Simulation summary

Crystal  Space group  Method  Result
CsO$_8$Se$_2$Tl  R$\bar{3}$, rhombohedral  r2SCAN  mean Bader basin volume V$_{Bader}$ of Cs 37.2 Å³; mean Bader basin volume V$_{Bader}$ of Tl 15.3 Å³; mean Bader basin volume V$_{Bader}$ of Se 8.6 Å³; mean Bader basin volume V$_{Bader}$ of O 16.9 Å³
ClEuF  P4/nmm, tetragonal  r2SCAN  elastic modulus c$_{11}$ 92.6 GPa; elastic modulus c$_{12}$ 32.8 GPa; elastic modulus c$_{13}$ 43.2 GPa; elastic modulus c$_{33}$ 80.4 GPa; elastic modulus c$_{44}$ 30.6 GPa; elastic modulus c$_{66}$ 32.5 GPa
rubidium carnallite (RbMgCl$_3$·6H$_2$O)  -  r2SCAN  energy above the ground-state hull 0.0 meV atom⁻¹; E$_{coh}$ per atom 3.57 eV per atom; calculated density 1.82 g/cm^3
Ca-Mg-In compound Ca$_2$MgIn$_2$  C2/m, monoclinic  r2SCAN  electron occupation of the 5s subshell per indium atom 1.5; barycentre of the filled part of the In 5s band referenced to the Fermi energy -5.37 eV; electron occupation of the 5p subshell per indium atom 3.2; barycentre of the filled part of the In 5p band referenced to the Fermi energy -1.49 eV
Ni4IrSn  C2/m  r2SCAN  mean Bader effective charge Q$_B$ of Ni -0.01 e; mean Bader effective charge Q$_B$ of Ir -0.68 e; mean Bader effective charge Q$_B$ of Sn 0.71 e
Hg$_2$CdMnO$_6$ (mercury cadmium manganese oxide)  P$\bar{1}$, triclinic  r²SCAN+U  energy above the ground-state hull 120 meV atom⁻¹; calculated density 7.26 g/cm^3; ΔE$_f$ with SOC -0.927 eV per atom
Ba-Zn-Ga compound Ba$_8$ZnGa$_2$  C2/m, monoclinic  r2SCAN  magnetic moment 0.09 Bohr magnetons per atom
FO$_3$VZn  P2$_1$/m, monoclinic  r2SCAN  m*$_h$ (4° off [10$\bar{1}$]) 2.1 mₑ; hole effective mass along [010] 3.4 mₑ; [101] hole mass 9.5 mₑ
cubic Cl6 Hg2 K1 U1  Fm-3m, #225  r²SCAN+U  electron band mass 19.00 mₑ
LuMn$_2$Si$_2$ (lutetium manganese silicide)  I4/mmm, tetragonal  r2SCAN  shortest Mn–Si bond length 2.37 angstrom; shortest Lu–Si bond length 2.96 angstrom
Pd$_3$Au$_3$Te$_8$ (palladium gold telluride)  R$\bar{3}$m, rhombohedral  r²SCAN+rVV10  interband part of Im ε(ω) at a photon energy of 0.5 eV 75; interband part of Im ε(ω) at a photon energy of 0.75 eV 52; interband part of Im ε(ω) at a photon energy of 1 eV 36; interband part of Im ε(ω) at a photon energy of 1.25 eV 29; interband part of Im ε(ω) at a photon energy of 1.5 eV 22; interband part of Im ε(ω) at a photon energy of 2 eV 14
Sr2ScNpS6  P21/c  r2SCAN  shortest Sc–S bond length 2.56 angstrom; shortest Np–S bond length 2.59 angstrom; shortest Sr–S bond length 2.99 angstrom
Mg-Au-Zn-Al compound MgAu$_4$Zn$_2$Al  R$\bar{3}$m, rhombohedral  r2SCAN  E$_{form}$ -0.35 eV per atom
Mn6Ni16P7  Fm-3m  r2SCAN  density of states at the Fermi level 0.22 per eV per atom
Li$_2$InAlTe$_4$ (lithium indium aluminum telluride)  I$\bar{4}$, tetragonal  r²SCAN+rVV10  mean Bader effective charge Q$_B$ of Li 0.87 e; mean Bader effective charge Q$_B$ of In 0.86 e; mean Bader effective charge Q$_B$ of Al 2.02 e; mean Bader effective charge Q$_B$ of Te -1.16 e
Hf-Pd-In compound HfPd$_5$In$_2$  I4/mmm, tetragonal  r2SCAN  reflectivity for light of wavelength 450 nm 60 %; reflectivity for light of wavelength 550 nm 54 %; reflectivity for light of wavelength 633 nm 50 %; reflectivity for light of wavelength 650 nm 50 %